Calculated properties

Crystal & Space group & Theory & Plasma energy ħω_p [eV] & Root-mean-square Fermi velocity [×10⁵ m/s] & Electrical resistivity times electron MFP [×10⁻¹⁶ Ω m²] & Minimum plasma frequency [eV] & Maximum plasma energy ħω_p [eV] & ρλ product along the best axis [×10⁻¹⁶ Ω m²] \\
\hline
monoclinic Ba$_2$Zn$_3$Al$_2$ & C2/m & r2SCAN & 3.82 & 4.95 & 18.4 & 3.20 & 4.26 & 15.6 \\